DFT results

Task: estimate the hybrid DFT (HSE06) result for Zn<sub>4</sub>P<sub>6</sub>N<sub>12</sub>Se (space group I-43m).
Answer: ε<sub>∞</sub> 4.13, optical refractive index 2.03, birefringence 0.000, reflectance in the transparent region below the gap 0.116 and electronic polarisability 33.9 Å³ per formula unit

Task: estimate the DFT (r2SCAN) result for MgTeO4 (space group Cmmm) (at 300 K).
Answer: frequency ω at which the normalized cumulative κ<sub>L</sub> reaches 50% 104 cm^-1 and frequency ω at which the normalized cumulative κ<sub>L</sub> reaches 90% 288 cm^-1

Task: estimate the DFT (r2SCAN) result for NaDyS2 (space group R-3m) (at 600 K).
Answer: lattice thermal conductivity (k<sub>L</sub>) 2.0 W/m-K, lattice thermal conductivity without isotope scattering 2.0 W/m-K, phonon thermal conductivity κ<sub>ph</sub> in grains of size 100 nm 1.6 W/m-K, phonon thermal diffusivity 1.1 mm²/s, isochoric volumetric heat capacity 1.80 MJ/(m³ K) and heat-capacity-weighted phonon–phonon linewidth in per cent of frequency 5.2

Q: What does DFT (r2SCAN) give for Hf2Pt3 (space group I4/mmm)?
A: The slope of ω(P) for the highest-energy phonon is 1.3 cm-1/GPa, the Grueneisen coefficient of the highest-lying vibrational mode is 1.56, the lowest mode gamma of vibrations at 50 cm-1 or higher is 1.56 and the bulk modulus B is 200 GPa.

Q: What does DFT (r2SCAN) give for NaScAs2O7 (space group C2)?
A: The refractive index for polarisation parallel to the b-axis is 1.756, the refractive index with the optical electric field at polar angle 27° from the z-axis and azimuthal angle 0° from the x-axis is 1.771 and the refractive index with the optical electric field at polar angle 63° from the z-axis and azimuthal angle 180° from the x-axis is 1.784.

Task: estimate the r2SCAN+U and HSE06 result for Bi<sub>2</sub>NiPtO<sub>6</sub> (space group R3) (remark: signs depend on the cell's orientation).
Answer: piezoelectric strain tensor component d<sub>11</sub> -3.3 pC/N, piezoelectric strain tensor component d<sub>14</sub> 0.5 pC/N, piezoelectric strain tensor component d<sub>15</sub> 16.3 pC/N, piezoelectric strain tensor component d<sub>22</sub> 14.2 pC/N, piezoelectric strain tensor component d<sub>31</sub> -0.3 pC/N and piezoelectric strain tensor component d<sub>33</sub> 18.9 pC/N

Q: What does DFT (r2SCAN) give for Ba<sub>3</sub>ScIrO<sub>6</sub> (space group R-3c)?
A: The 298 K rms displacement ⟨u_c²⟩^(1/2) of oxygen atoms is 0.079 Å and the u<sub>rms</sub> of O perpendicular to c at 298 K is 0.085 Å.

Q: What does r2SCAN+U and HSE06 give for CuInCr<sub>4</sub>Se<sub>8</sub> (space group F-43m)?
A: The elastic modulus c<sub>11</sub> is 106 GPa, the elastic modulus c<sub>12</sub> is 57.7 GPa and the elastic modulus c<sub>44</sub> is 40.4 GPa.